| formula | symmetry | case | theory | result |
|---|---|---|---|---|
| AgI3 | #166 | P = 3 GPa | r2SCAN meta-GGA | unit cell dimension a 4.248 Å; cell length c 27.11 Å; volumetric mass density 5.747 g cm⁻³; mean distance to the closest neighbouring atom 2.907 Å; shortest I–neighbor distance in the first coordination shell 2.897 Å; maximum first-shell I–neighbour separation r_max 2.940 Å |
| In2Al3As4Sb | I-4m2 | - | HSE06 hybrid DFT | unit cell dimension a 4.198 Å; cell length c 29.75 Å; volumetric mass density 4.637 g cm⁻³; mean distance to the closest neighbouring atom 2.532 Å |